DFT results

r²SCAN+rVV10 gives trigonal BaGaSb (P3m1) (T = 300 K) an a-axis κ_ph within one 100 nm crystallite of 4.8 W m⁻¹ K⁻¹, a single-grain lattice thermal conductivity κ_l (b axis, 100 nm grain) of 4.8 W m⁻¹ K⁻¹ and a lattice thermal conductivity along the c axis within a single 100 nm grain of 4.0 W m⁻¹ K⁻¹.
r2SCAN gives clinopyroxene NaInGe2O6 (T = 300 K) an a-axis κ_ph within one 100 nm crystallite of 2.1 W m⁻¹ K⁻¹, a single-grain lattice thermal conductivity κ_l (b axis, 100 nm grain) of 2.1 W m⁻¹ K⁻¹ and a lattice thermal conductivity along the c axis within a single 100 nm grain of 3.8 W m⁻¹ K⁻¹.
r2SCAN predicts that monoclinic Mg2MnN2 (C2/m) (T = 300 K) has an a-axis κ_ph within one 100 nm crystallite of 7.5 W m⁻¹ K⁻¹, a single-grain lattice thermal conductivity κ_l (b axis, 100 nm grain) of 8.4 W m⁻¹ K⁻¹ and a lattice thermal conductivity along the c axis within a single 100 nm grain of 5.8 W m⁻¹ K⁻¹.
r2SCAN gives AgZn2MnSe4 (I-42m) (at 300 K) (remark: metallic, and in good metals electrons carry most of the heat; the lattice part leaves out scattering by electrons, so may be too high) an a-axis κ_ph within one 100 nm crystallite of 1.7 W m⁻¹ K⁻¹, a single-grain lattice thermal conductivity κ_l (b axis, 100 nm grain) of 1.7 W m⁻¹ K⁻¹ and a lattice thermal conductivity along the c axis within a single 100 nm grain of 1.4 W m⁻¹ K⁻¹.
r²SCAN+rVV10 predicts that orthorhombic BaIn2Te2Se2 (Cccm) (T = 600 K) has an a-axis κ_ph within one 100 nm crystallite of 0.84 W m⁻¹ K⁻¹, a single-grain lattice thermal conductivity κ_l (b axis, 100 nm grain) of 0.52 W m⁻¹ K⁻¹ and a lattice thermal conductivity along the c axis within a single 100 nm grain of 0.44 W m⁻¹ K⁻¹.
r²SCAN+rVV10 gives tetragonal Zn2SiTe4 (I-42m) (T = 300 K) an a-axis κ_ph within one 100 nm crystallite of 2.4 W m⁻¹ K⁻¹, a single-grain lattice thermal conductivity κ_l (b axis, 100 nm grain) of 2.4 W m⁻¹ K⁻¹ and a lattice thermal conductivity along the c axis within a single 100 nm grain of 3.6 W m⁻¹ K⁻¹.
r²SCAN+rVV10 predicts that rhombohedral ScSiSe3 (R-3) (T = 600 K) has an a-axis κ_ph within one 100 nm crystallite of 3.7 W m⁻¹ K⁻¹, a single-grain lattice thermal conductivity κ_l (b axis, 100 nm grain) of 3.7 W m⁻¹ K⁻¹ and a lattice thermal conductivity along the c axis within a single 100 nm grain of 0.53 W m⁻¹ K⁻¹.
r²SCAN+U gives rhombohedral Sr6Ni5O15 (R32) (T = 300 K) an a-axis κ_ph within one 100 nm crystallite of 1.4 W m⁻¹ K⁻¹, a single-grain lattice thermal conductivity κ_l (b axis, 100 nm grain) of 1.4 W m⁻¹ K⁻¹ and a lattice thermal conductivity along the c axis within a single 100 nm grain of 2.7 W m⁻¹ K⁻¹.